First-principles data

| compound | space group | system | method | remark | result |
|---|---|---|---|---|---|
| TaTi2NbO8 | Pmmm | - | r2SCAN meta-GGA | - | DOS near E_F (about ±0.4 eV) 0.425 states/eV per atom; spin polarisation near the Fermi level 56.36 %; max. atomic spin moment m_s 0.475 μ_B |
| Ti5Ga4 | P63/mcm | - | r²SCAN+SOC | doubtful: the average over energy may be far from the value at the Fermi level itself, and can even change the other way | DOS near E_F (about ±0.4 eV) 0.986 states/eV per atom |
| cubic Ni3RuSi8 | Pm-3m | neutral nickel vacancy defect (VNi), 24-atom cell | r2SCAN meta-GGA | - | DOS near E_F (about ±0.4 eV) 0.221 states/eV per atom |
| orthorhombic TiIrO4 | Cmmm | neutral iridium vacancy defect (VIr), 24-atom cell | DFT (PBE) | - | DOS near E_F (about ±0.4 eV) 0.528 states/eV per atom |
| orthorhombic ordered Sn0.4Si0.1Ge0.5 | Imm2 | - | r2SCAN meta-GGA | - | DOS near E_F (about ±0.4 eV) 0.074 states/eV per atom |
| orthorhombic ordered Hf0.75Zr0.25N | Imm2 | - | DFT-LDA | - | DOS near E_F (about ±0.4 eV) 0.241 states/eV per atom |
| cubic rhenium trioxide | - | nitrogen substitutional on oxygen (NO), 1 in 24 | r2SCAN meta-GGA | doubtful | DOS near E_F (about ±0.4 eV) 0.215 states/eV per atom |
| monoclinic Pb2Ge2Se3Te3 | Cm | - | r2SCAN meta-GGA | - | DOS near E_F (about ±0.4 eV) 0.458 states/eV per atom |
| orthorhombic MgAg2 | Cmcm | neutral silver vacancy defect (VAg), 36-atom cell | DFT-LDA | - | DOS near E_F (about ±0.4 eV) 0.322 states/eV per atom |
| TaWCN | Pmm2 | Se substituting for C, 1 in 8 | DFT (PBEsol) | - | DOS near E_F (about ±0.4 eV) 0.134 states/eV per atom |
| rhombohedral MgSnAs2 | R3m | tellurium substitutional on arsenic (TeAs) (next to 3 Mg and 1 Sn), 1 in 14 | PBE+D3(BJ) | - | DOS near E_F (about ±0.4 eV) 0.133 states/eV per atom |
| delta1-molybdenum mononitride | - | - | rSCAN | - | DOS near E_F (about ±0.4 eV) 0.547 states/eV per atom |
| RhCoPtAl3 | P4mm | neutral Al vacancy (next to 4 Pt and 4 Rh), 24-atom cell | DFT (PBE) | - | DOS near E_F (about ±0.4 eV) 0.375 states/eV per atom; spin polarisation near the Fermi level 14.85 %; total spin moment m_s of the cell 1.693 μ_B; max. atomic spin moment m_s 0.496 μ_B |
| Au5Sn | R32 | neutral Au vacancy (next to 9 Au and 3 Sn), 24-atom cell | DFT (PBE) | - | DOS near E_F (about ±0.4 eV) 0.298 states/eV per atom |
| orthorhombic CdSn5O6 | Pmm2 | - | DFT-LDA | doubtful | DOS near E_F (about ±0.4 eV) 0.131 states/eV per atom |
| rutile chromium dioxide | - | neutral chromium vacancy defect (VCr), 24-atom cell | DFT (PBEsol) | - | DOS near E_F (about ±0.4 eV) 0.378 states/eV per atom; spin polarisation near the Fermi level 77.54 %; total spin moment m_s of the cell 9.999 μ_B; max. atomic spin moment m_s 1.453 μ_B |